Calculated properties

the reaction PF* → F* + P* on Al-terminated Ni2Al3(10-11)
functional: harmonic transition-state theory on RPBE//rev-vdW-DF2
log10(k_1/s⁻¹), forward step, T = 200 °C: 7.9
log10(k_1/s⁻¹), forward step, T = 300 °C: 8.7
log10(k_1/s⁻¹), forward step, T = 400 °C: 9.3
base-10 logarithm of the per-site reverse rate constant in s⁻¹ at 300 °C and unit coverages: -10.0

the reaction Rh(acac)(CO)2* → Rh(acac)(CO)* + CO* on Rh(211) precovered with 5.6 CH3 per nm², 1.78 nm² cell, acac: acetylacetonate
functional: harmonic transition-state theory on rev-vdW-DF2
remark: this method missed its lab check on clean surfaces' barriers; may be too fast, as any rise to the separated fragments isn't counted
log10(k_1/s⁻¹), forward step, T = 200 °C: 11.7
log10(k_1/s⁻¹), forward step, T = 300 °C: 12.0
log10(k_1/s⁻¹), forward step, T = 400 °C: 12.2
decadic logarithm of the reactive sticking coefficient at 300 °C in the absence of blocking by the layer: 0.0

surface reaction HCHO* → HCO* + H* over Ir(111) at a Me-amd coverage of 2.5 per nm², 1.61 nm² cell, Me-amd: N,N'-dimethylacetamidinate
functional: harmonic transition-state theory on RPBE//rev-vdW-DF2
log10(k_1/s⁻¹), forward step, T = 200 °C: 11.9
log10(k_1/s⁻¹), forward step, T = 300 °C: 12.0
log10(k_1/s⁻¹), forward step, T = 400 °C: 12.1
base-10 logarithm of the per-site reverse rate constant in s⁻¹ at 300 °C and unit coverages: 6.2

surface step chd* → cyclo[CH2CHCHCHCHCH]* + H* on the Ru(0001) surface carrying 2.0 preadsorbed CH2CHCHCH2 per nm², 1.02 nm² cell, chd: 1,3-cyclohexadiene
functional: harmonic transition-state theory on optB88-vdW//rev-vdW-DF2
remark: the same calculation in rev-vdW-DF2 missed its lab check on clean surfaces' barriers; the barrier may be too high, as the path starts above the reactants' lowest state; may be too fast, as any rise to the separated fragments isn't counted
log10(k_1/s⁻¹), forward step, T = 200 °C: 9.9
log10(k_1/s⁻¹), forward step, T = 300 °C: 10.4
log10(k_1/s⁻¹), forward step, T = 400 °C: 10.8

CH3CH2CH2* → CH3CHCH2* + H* step on a θ-CuAl2(101) slab with mixed Al/Cu termination
functional: harmonic transition-state theory on r²SCAN+rVV10//rev-vdW-DF2
remark: the same calculation in rev-vdW-DF2 missed its lab check on barriers
log10(k_1/s⁻¹), forward step, T = 200 °C: -0.1
log10(k_1/s⁻¹), forward step, T = 300 °C: 2.2
log10(k_1/s⁻¹), forward step, T = 400 °C: 3.7
base-10 logarithm of the per-site reverse rate constant in s⁻¹ at 300 °C and unit coverages: 7.7

the reaction SiH3Cl* → SiH3* + Cl* on Si-terminated Mo3Si(110) precovered with 5.9 I per nm², 1.35 nm² cell
functional: harmonic transition-state theory on rev-vdW-DF2
remark: this method missed its lab check on clean surfaces' barriers
log10(k_1/s⁻¹), forward step, T = 200 °C: -3.2
log10(k_1/s⁻¹), forward step, T = 300 °C: -0.9
log10(k_1/s⁻¹), forward step, T = 400 °C: 0.8
decadic logarithm of the reactive sticking coefficient at 300 °C in the absence of blocking by the layer: -14.0

CH3I* → CH3* + I* on Pt(111)
functional: harmonic transition-state theory on optB88-vdW//rev-vdW-DF2
remark: the same calculation in rev-vdW-DF2 missed its lab check on barriers
log10(k_1/s⁻¹), forward step, T = 200 °C: 6.1
log10(k_1/s⁻¹), forward step, T = 300 °C: 7.3
log10(k_1/s⁻¹), forward step, T = 400 °C: 8.1
base-10 logarithm of the per-site reverse rate constant in s⁻¹ at 300 °C and unit coverages: -3.1
log10 of the reactive sticking coefficient at 300 °C: -0.1

AlF2I* → AlFI* + F* over the clean Al-terminated D023-ZrAl3(110) surface
functional: harmonic transition-state theory on RPBE//rev-vdW-DF2
log10(k_1/s⁻¹), forward step, T = 200 °C: 8.4
log10(k_1/s⁻¹), forward step, T = 300 °C: 9.2
log10(k_1/s⁻¹), forward step, T = 400 °C: 9.8
base-10 logarithm of the per-site reverse rate constant in s⁻¹ at 300 °C and unit coverages: 10.7
log10 of the reactive sticking coefficient at 300 °C: 0.0

AlCl2I* → AlClI* + Cl* on Al/Cu-terminated η2-CuAl(001) (axes b < c < a)
functional: harmonic transition-state theory on r²SCAN+rVV10//rev-vdW-DF2
remark: the same calculation in rev-vdW-DF2 missed its lab check on barriers; the saddle is mainly another motion than the bond's breaking
log10(k_1/s⁻¹), forward step, T = 200 °C: 6.8
log10(k_1/s⁻¹), forward step, T = 300 °C: 7.9
log10(k_1/s⁻¹), forward step, T = 400 °C: 8.8
base-10 logarithm of the per-site reverse rate constant in s⁻¹ at 300 °C and unit coverages: 8.5
log10 of the reactive sticking coefficient at 300 °C: 0.0

SiIN(C(CH3)(NCH(CH3)2))(CH(CH3)2)* → SiN(C(CH3)(NCH(CH3)2))(CH(CH3)2)* + I* on the Co/Si-terminated CoSi2(110) surface
functional: harmonic transition-state theory on RPBE//rev-vdW-DF2
remark: the barrier may be too low, as DFT didn't follow the whole path
log10(k_1/s⁻¹), forward step, T = 200 °C: 9.2
log10(k_1/s⁻¹), forward step, T = 300 °C: 9.9
log10(k_1/s⁻¹), forward step, T = 400 °C: 10.3
base-10 logarithm of the per-site reverse rate constant in s⁻¹ at 300 °C and unit coverages: -0.8

reaction CH3OH* + I* → CH3O* + HI* on the Mo(111) surface
functional: harmonic transition-state theory on optB88-vdW//rev-vdW-DF2
remark: the same calculation in rev-vdW-DF2 missed its lab check on barriers
log10 of the forward rate constant in site⁻¹ s⁻¹ at 200 °C and unit coverages: 0.4
log10 of the forward rate constant in site⁻¹ s⁻¹ at 300 °C and unit coverages: 2.6
log10 of the forward rate constant in site⁻¹ s⁻¹ at 400 °C and unit coverages: 4.2
base-10 logarithm of the per-site reverse rate constant in s⁻¹ at 300 °C and unit coverages: 13.1

the reaction SiH4* + I* → SiH3* + HI* on Si-terminated TaSi2(10-12) precovered with 6.5 I per nm², 1.53 nm² cell
functional: harmonic transition-state theory on r²SCAN+rVV10//rev-vdW-DF2
remark: the same calculation in rev-vdW-DF2 missed its lab check on clean surfaces' barriers; the surface itself rearranges; an adsorbed state may be short-lived; the barrier may be far too high, as the path may not begin at the reactant's lowest pose; the search may have missed a lower arrangement of the layer
log10 of the forward rate constant in site⁻¹ s⁻¹ at 200 °C and unit coverages: -3.3
log10 of the forward rate constant in site⁻¹ s⁻¹ at 300 °C and unit coverages: -0.9
log10 of the forward rate constant in site⁻¹ s⁻¹ at 400 °C and unit coverages: 0.7

decomposition of adsorbed SiBr3CH3 to adsorbed SiBr2CH3 and adsorbed Br on silicon-terminated HfSi(210) (indexed with b < c < a)
functional: harmonic transition-state theory on rev-vdW-DF2
remark: this method missed its lab check on barriers; the saddle is mainly another motion than the bond's breaking
log10(k_1/s⁻¹), forward step, T = 200 °C: 10.2
log10(k_1/s⁻¹), forward step, T = 300 °C: 10.5
log10(k_1/s⁻¹), forward step, T = 400 °C: 10.8
base-10 logarithm of the per-site reverse rate constant in s⁻¹ at 300 °C and unit coverages: -8.2
log10 of the reactive sticking coefficient at 300 °C: 0.0

SiH3SiH2SiH2_ads → SiH3SiH2_ads + SiH2_ads on ScSi(010) (Sc/Si-term., c < a < b)
functional: harmonic transition-state theory on optB88-vdW//rev-vdW-DF2
remark: the same calculation in rev-vdW-DF2 missed its lab check on barriers; an adsorbate has partly split
log10(k_1/s⁻¹), forward step, T = 200 °C: 6.5
log10(k_1/s⁻¹), forward step, T = 300 °C: 7.7
log10(k_1/s⁻¹), forward step, T = 400 °C: 8.5

SiCl3* → SiCl2* + Cl* on the Ni-terminated (100) surface of δ-Ni2Si (b < a < c setting) with 5.7 SiCl/nm² preadsorbed, 1.05 nm² cell
functional: harmonic transition-state theory on RPBE//rev-vdW-DF2
remark: the layer rearranges into a higher form than its reference, and a lower one may exist
log10(k_1/s⁻¹), forward step, T = 200 °C: 11.3
log10(k_1/s⁻¹), forward step, T = 300 °C: 11.6
log10(k_1/s⁻¹), forward step, T = 400 °C: 11.7
base-10 logarithm of the per-site reverse rate constant in s⁻¹ at 300 °C and unit coverages: 3.9

reaction CpH* → (Cp)* + H* on Mo/Si-terminated tetragonal MoSi2(110)
functional: harmonic transition-state theory on r²SCAN+rVV10//rev-vdW-DF2
remark: the same calculation in rev-vdW-DF2 missed its lab check on barriers; the barrier may be too low, as DFT didn't follow the whole path
log10(k_1/s⁻¹), forward step, T = 200 °C: 1.7
log10(k_1/s⁻¹), forward step, T = 300 °C: 3.8
log10(k_1/s⁻¹), forward step, T = 400 °C: 5.4
base-10 logarithm of the per-site reverse rate constant in s⁻¹ at 300 °C and unit coverages: 6.3
log10 of the reactive sticking coefficient at 300 °C: 0.0